an O vacancy with added S near the interface of amorphous Al2O3 on amorphous InGa3Zn2O8, 0.7 Å into the amorphous Al2O3 from interface 1 / r²SCAN (remark: one site in one model; shallow levels aren't counted; includes a wider rearrangement of the stack; its depth differs with its charge) / most stable defect charge state with the Fermi energy at the amorphous InGa₃Zn₂O₈ valence-band edge 3 e / thermodynamically stable charge state for E_F at the a-InGa₃Zn₂O₈ CBM 2 e